Calculated properties

transition-state theory on ωB97M-V//r2SCAN+rVV10 with a CCSD(T) cluster correction gives the reaction O-Si(nPr)(OMe)2* + H2O → O-Si(nPr)(OH)(OMe)* + MeOH (co-reactant's ligand exchange; following O-H* + Si(nPr)(OMe)3 → O-Si(nPr)(OMe)2* + MeOH; the grafted Si is bonded to one O of the surface) on a-SiO2 surface, OH coverage 4.1 nm⁻² (1.45 nm² simulation cell) (remark: r2SCAN+rVV10 missed its lab check on barriers; one patch of a glass that a learned potential made) a lg(k/s⁻¹), adsorbed state → TS, at 300 °C of 2.5 and a lg(k/s⁻¹), adsorbed state → TS, at 400 °C of 3.8.
transition-state theory on ωB97M-V//r2SCAN+rVV10 with a CCSD(T) cluster correction predicts that the reaction SiH2Cl* → SiH* + HCl(g) (elimination from an adsorbed fragment; the group's Cl leaves with one of its own H atoms) at the two atoms of one dimer (Ge-SiH2Cl and Ge-H) on otherwise H-saturated Si(001)(2×1) (2.36 nm² simulation cell) (remark: not checked against measurements) has a log₁₀ of the first-order rate constant for crossing the barrier from the start of the path, in s⁻¹, at 400 °C of -9.6, a log₁₀ of the first-order rate constant for crossing the barrier from the start of the path, in s⁻¹, at 600 °C of -4.2, a log₁₀ of the first-order rate constant for crossing the barrier from the start of the path, in s⁻¹, at 800 °C of -0.8 and a log₁₀ of the first-order rate constant for crossing the barrier from the start of the path, in s⁻¹, at 1000 °C of 1.5.
transition-state theory on HSE06-D3(BJ)//r2SCAN+rVV10 predicts that the ligand transfer F* + TiCl4 → Cl* + TiFCl3, which hands Cl to the added Hf atom (originally bonded to 6 F) on HfF4(100) with one added HfF4 unit (1.52 nm² cell) (remark: r2SCAN+rVV10 missed its lab check on barriers; a higher saddle may lie on the way; the products lie above the transition state) has a log10 of the rate coefficient in s⁻¹ for crossing the activation barrier from the adsorbed state, 150 °C of 11.7, a log10 of the rate coefficient in s⁻¹ for crossing the activation barrier from the adsorbed state, 250 °C of 11.9 and a log10 of the rate coefficient in s⁻¹ for crossing the activation barrier from the adsorbed state, 350 °C of 12.0.
transition-state theory on rev-vdW-DF2//r2SCAN+rVV10 gives the reaction Ge2H6(g) → GeH3* + GeH3* (dissociative adsorption; GeH3 goes to the Si atom and GeH3 to the As atom) at the two atoms of one dimer (bare Si and bare As) on otherwise H-covered Si(001)-2×1 (2.36 nm² cell) (remark: r2SCAN+rVV10 missed its lab check on barriers) a lg(k/s⁻¹), adsorbed state → TS, at 800 °C of 10.3 and a lg(k/s⁻¹), adsorbed state → TS, at 1000 °C of 10.6.
transition-state theory on rev-vdW-DF2//r2SCAN+rVV10 gives the reaction O-Ta(NMe2)4* + H2O → O-Ta(NMe2)3(OH)* + HNMe2 (co-reactant's ligand exchange; following O-H* + Ta(NMe2)5 → O-Ta(NMe2)4* + HNMe2; the grafted Ta is bonded to two O of the surface) on a-InGaZnO4 surface, OH coverage 6.9 nm⁻² (1.16 nm² simulation cell) (remark: r2SCAN+rVV10 missed its lab check on barriers; a higher saddle may lie on the way; a lower path may exist; one patch of a glass that a learned potential made; the barrier may be largely the molecule's release from another site) a lg(k/s⁻¹), adsorbed state → TS, at 300 °C of 1.8 and a lg(k/s⁻¹), adsorbed state → TS, at 400 °C of 3.5.
transition-state theory on HSE06-D3(BJ)//r2SCAN+rVV10 with a CCSD(T) cluster correction predicts that the reaction Si-H* + AlCl3 → Si-AlCl2* + HCl (ligand exchange on a hydrogen-ended surface) on H-passivated Si(111) with a single H on every outermost Si atom (computational cell spanning 1.15 nm^2) (remark: not checked against measurements) has a log10(kf/s⁻¹) at 300 °C starting from the adsorbed pre-reaction complex of -2.5 and a log10(kf/s⁻¹) at 400 °C starting from the adsorbed pre-reaction complex of -0.2.
transition-state theory on ωB97M-V//r2SCAN+rVV10 with a CCSD(T) cluster correction predicts that the reaction SiH2* → Si* + H2(g) (elimination from an adsorbed fragment; the group's H leaves with one of its own H atoms) bridging neighbouring atoms of two dimers in one row (Ge and Ge) on otherwise H-saturated Ge(001)(2×1) (2.56 nm² simulation cell) (remark: not checked against measurements) has a log10 k (k in s⁻¹) at 300 °C of -4.5, a log10 k (k in s⁻¹) at 400 °C of -1.8 and a log10 k (k in s⁻¹) at 500 °C of 0.2.
transition-state theory on rev-vdW-DF2//r2SCAN+rVV10 predicts that the reaction OH* → O* + H* (ligand's decomposition on a metal; following H2O → OH* + H) on unpassivated Ir(111) surface (1.02 nm² simulation cell) has a log10 k (k in s⁻¹) at 100 °C of 2.7, a log10 k (k in s⁻¹) at 200 °C of 4.9, a log10 k (k in s⁻¹) at 300 °C of 6.3 and a log10 k (k in s⁻¹) at 400 °C of 7.3.
transition-state theory on r2SCAN+rVV10 gives the reaction C3H8(g) → CH(CH3)2* + H* (dissociative adsorption; CH(CH3)2 goes to the Si atom and H to the C atom) at two bonded surface atoms (bare Si and bare C) on 4H-SiC (11-20) surface with the remaining sites H-covered (1.07 nm² simulation cell) (remark: this method missed its lab check on barriers; a lower path may exist) a lg(k/s⁻¹), adsorbed state → TS, at 1100 °C of 8.6 and a lg(k/s⁻¹), adsorbed state → TS, at 1350 °C of 9.3.
transition-state theory on r2SCAN+rVV10 predicts that the reaction O-H* + TiCl4 → O-TiCl3* + HCl (first ligand exchange) on hydroxylated anatase TiO2(001), with 4.7 terminal OH per nm² (1.28 nm² cell) (remark: this method missed its lab check on barriers; a more strongly bound state lies off this path; other bonds change too; the products lie above the transition state) has a lg(k/s⁻¹), adsorbed state → TS, at 100 °C of 10.8, a lg(k/s⁻¹), adsorbed state → TS, at 200 °C of 11.2, a lg(k/s⁻¹), adsorbed state → TS, at 300 °C of 11.5 and a lg(k/s⁻¹), adsorbed state → TS, at 400 °C of 11.7.
transition-state theory on RPBE//r2SCAN+rVV10 gives the reaction H* + H* → H2(g) (recombinative desorption) at two top atoms that surface each other across a trough (Al-H and N-H) on otherwise uncovered (10-10) surface of AlN (1.23 nm² simulation cell) (remark: r2SCAN+rVV10 missed its lab check on barriers; the products lie above the transition state) a log10 k (k in s⁻¹) at 1100 °C of 9.1, a log10 k (k in s⁻¹) at 1350 °C of 9.7 and a log10 k (k in s⁻¹) at 1600 °C of 10.2.
transition-state theory on rev-vdW-DF2//r2SCAN+rVV10 gives the reaction O-H* + TaCl5 → O-TaCl4* + HCl (first ligand exchange) on a-Ta2O5 surface, OH coverage 4.7 nm⁻² (1.27 nm² simulation cell) (remark: r2SCAN+rVV10 missed its lab check on barriers; one patch of a glass that a learned potential made; other bonds change too; the products lie above the transition state) a lg(k/s⁻¹), adsorbed state → TS, at 100 °C of 8.7, a lg(k/s⁻¹), adsorbed state → TS, at 200 °C of 9.8, a lg(k/s⁻¹), adsorbed state → TS, at 300 °C of 10.4 and a lg(k/s⁻¹), adsorbed state → TS, at 400 °C of 10.9.
transition-state theory on rev-vdW-DF2//r2SCAN+rVV10 gives the reaction TaCl5 → TaCl4* + Cl* (dissociative adsorption) on unpassivated Ru(0001) surface (1.01 nm² simulation cell) (remark: r2SCAN+rVV10 missed its lab check on barriers) a lg(k/s⁻¹), adsorbed state → TS, at 100 °C of 10.9, a lg(k/s⁻¹), adsorbed state → TS, at 200 °C of 11.2, a lg(k/s⁻¹), adsorbed state → TS, at 300 °C of 11.4 and a lg(k/s⁻¹), adsorbed state → TS, at 400 °C of 11.6.
transition-state theory on rev-vdW-DF2//r2SCAN+rVV10 gives the reaction P (adatom) + Si (top layer) → P (top layer) + Si (adatom) (an adatom's exchange into the top layer) on clean Si(001)-2×1 with −3.0% in-plane biaxial strain (2.22 nm² simulation cell) (remark: not checked against measurements) a log10 k (k in s⁻¹) at 400 °C of 6.6, a log10 k (k in s⁻¹) at 600 °C of 8.1, a log10 k (k in s⁻¹) at 800 °C of 9.1 and a log10 k (k in s⁻¹) at 1000 °C of 9.7.
transition-state theory on HSE06-D3(BJ)//r2SCAN+rVV10 with a ωB97M-V cluster correction gives the reaction N-H* + SiHCl3 → N-SiCl3* + H2 (first ligand exchange) on β-Si3N4(0001) functionalized with 6.0 NH2 and 6.0 NH per square nanometer (computational cell spanning 1.50 nm^2) (remark: r2SCAN+rVV10 missed its lab check on barriers) a log10(kf/s⁻¹) at 300 °C starting from the adsorbed pre-reaction complex of -0.2 and a log10(kf/s⁻¹) at 400 °C starting from the adsorbed pre-reaction complex of 1.6.
transition-state theory on RPBE//r2SCAN+rVV10 predicts that the reaction H* + H* → H2(g) (recombinative desorption) at the two atoms of one dimer (Si-H and Si-H) on otherwise clean silicon (001) surface with 2×1 periodicity and a single gallium atom immediately below the reaction site (2.36 nm² simulation cell) (remark: r2SCAN+rVV10 missed its lab check on barriers) has a log10 k (k in s⁻¹) at 400 °C of -3.7, a log10 k (k in s⁻¹) at 600 °C of 0.3, a log10 k (k in s⁻¹) at 800 °C of 2.7 and a log10 k (k in s⁻¹) at 1000 °C of 4.5.